DFT results

monoclinic Y-Lu-Co compound YLuCo₂ (Pm, no. 6) by LDA (remark: doubtful: it includes the strain energy of another functional's geometry) => formation energy referenced to the Cmcm phases of YCo and LuCo 2.589 meV per atom